{"compound": "Ba2HgAsSb", "space_group": "P21/m", "system": "(010) surface, 4.7 Å film", "method": "optB88-vdW", "electron affinity (EA) [eV]": 2.7}
{"compound": "4H-germanium(10-11) slab", "system": "slab thickness 4.2 Å, H-passivated", "method": "HSE06", "electron affinity (EA) [eV]": 2.8}
{"compound": "Ba2MgBi2", "space_group": "Cmc21", "system": "(110) surface, 4.8 Å film", "method": "HSE06", "electron affinity (EA) [eV]": 2.1}
{"compound": "Na2UO4", "space_group": "Pbam", "system": "(100) surface, 5.7 Å film", "method": "r2SCAN", "electron affinity (EA) [eV]": 3.4}
{"compound": "CdCl2-type cadmium bromide", "system": "atomically thin sheet, 5 layers thick", "method": "rev-vdW-DF2", "electron affinity (EA) [eV]": 4.6}
{"compound": "trigonal Pb2K2AsSb(11-20) slab", "space_group": "P3m1", "system": "6.6-Å-thick slab", "method": "PBEsol", "electron affinity (EA) [eV]": 3.0}
{"compound": "rhombohedral AcFBrI", "space_group": "R3m", "system": "atomically thin sheet, 2 layers thick", "method": "rVV10", "remark": "doubtful", "electron affinity (EA) [eV]": 3.3}
{"compound": "rock-salt silver chloride(0 0 1) slab", "space_group": "Fm-3m", "system": "16.3-Å-thick slab", "lab value": "AgCl (Fm-3m): electron affinity = 3 eV", "method": "PBEsol", "electron affinity (EA) [eV]": 4.5}
{"compound": "monoclinic AgBS2(0 0 1) slab", "space_group": "C2/c", "system": "9.2-Å-thick slab", "method": "r2SCAN", "electron affinity (EA) [eV]": 4.1}
{"compound": "ScSbSe2Te", "system": "neutral Te vacancy (next to 3 Sb) in a sheet, 30-atom cell", "method": "HSEsol", "remark": "doubtful", "electron affinity (EA) [eV]": 4.5}
{"compound": "tetragonal RuHfPb2O6(1 0 0) slab", "space_group": "I4/m", "system": "5.6-Å-thick slab", "method": "HSE06", "remark": "doubtful: the run may have ended in a false, metastable or unconverged electronic or spin state", "electron affinity (EA) [eV]": 3.6}
{"compound": "Ba2SrS3", "space_group": "Immm", "system": "(001) surface, 13.2 Å film", "method": "HSEsol+SOC", "electron affinity (EA) [eV]": 1.4}